| Crystal | Space group | Case | Theory | Remark | Result |
|---|---|---|---|---|---|
| P in place of one N atom 4.8 Å below the N-terminated ε-TaN(10-11) surface | - | - | rev-vdW-DF2 | this method missed its lab check on pure metals | substitution energy (P taken from gaseous PH3 minus 3/2 H2, N returned to gaseous NH3 minus 3/2 H2) 3.13 eV |
| CNH* → NH* + C* on Co/Si-terminated CoSi(100) | - | - | rev-vdW-DF2 | not checked against measurements; the surface itself rearranges | reaction energy E$_{rxn}$, non-interacting separate adsorbates 0.76 eV |
| La-substituted m-phase Hf$_{0.5}$Zr$_{0.5}$O$_2$ (P21/c) with a La cation fraction of 6.25% and a compensating O-vacancy fraction of 1.56% | - | Hf$_{15}$Zr$_{15}$La$_2$O$_{63}$ SQS supercell, one configuration, matched to the polar phase's (001) plane at -1% biaxial strain, own lowest-energy orientation | r2SCAN+rVV10 | - | effective coordination number around O 3.3; mean bond length around O 2.130 angstrom |
| molybdenum–bismuth neutral-atom pair in isolation | - | lowest-energy electronic state found | scalar-relativistic r2SCAN | - | highest occupied orbital eigenvalue ε$_H$ at 1.5 Å -3.83 eV; highest occupied orbital eigenvalue ε$_H$ at 1.6 Å -3.37 eV; highest occupied orbital eigenvalue ε$_H$ at 1.8 Å -4.12 eV; highest occupied orbital eigenvalue ε$_H$ at 2 Å -4.70 eV; highest occupied orbital eigenvalue ε$_H$ at 2.2 Å -5.08 eV; highest occupied orbital eigenvalue ε$_H$ at 2.4 Å -5.26 eV |
| bare Ru(0001) | - | RuO4 adsorbed on a full inhibitor layer of trimethylamine (bound by NMe3 → C3H8N* + ½ H2; 3.2 per nm²), less one molecule per cell,, 1.57 nm² cell | transition-state theory on optB88-vdW//r2SCAN+rVV10 | not checked against measurements; with estimated vibrations | activation energy for molecular desorption from the Arrhenius equation at 250 °C 4.27 eV; log10 of the rate coefficient for molecular desorption in s⁻¹ at 150 °C -33.2; log10 of the rate coefficient for molecular desorption in s⁻¹ at 250 °C -23.4; log10 of the rate coefficient for molecular desorption in s⁻¹ at 350 °C -16.8 |
| zircon-type HfSiO$_4$ | - | nitrogen dopant on an oxygen site (NO), charge +2, spin 1/2, about C1 symmetry, nucleus: Hf with 7 O at 2.01 to 2.46 Å and 1 N at 2.19 Å, 2.19 Å from the atom with the most spin | DFT-HSE06 | a lower, rearranged state exists | net spin within the atom's Voronoi cell -0.007 electrons; integrated d spin density inside the atomic PAW sphere -0.008 electrons |
| non-crystalline In–Ga–Zn oxide with [In]:[Ga]:[Zn] = 4:2:3 | - | O atom (bonded to 3 Zn; to 1 Ga and 3 Zn without the defect; 3.91 Å from the defect) at interstitial H (charge -1; as a hydroxyl; nearest metals Zn at 2.4 Å, Zn at 2.6 Å, Ga at 2.7 Å, In at 2.8 Å and In at 2.8 Å) | HSE06 on r2SCAN geometries | such values missed their lab check; a learned potential made the glass; metals trap two of the electrons, and in HSE06 such forms are almost never as stable as charge +1 | ¹⁷O quadrupole coupling C_Q (eQV_zz/h) 4.18 MHz |
| La$_2$Rh$_2$Cd | P4/mbm, tetragonal | r2SCAN-relaxed structure | r2SCAN + Boltzmann transport with a constant mean free path | not checked against measurements | orbital magnetoresistance with the field perpendicular to the current (three-axis average, field × mean free path = 100 T nm) 2.4 %; orbital magnetoresistance with the field perpendicular to the current (three-axis average, field × mean free path = 1000 T nm) 50 %; three-axis-averaged longitudinal orbital magnetoresistance at Bλ = 100 T·nm 0.98 %; three-axis-averaged longitudinal orbital magnetoresistance at Bλ = 1000 T·nm 21 % |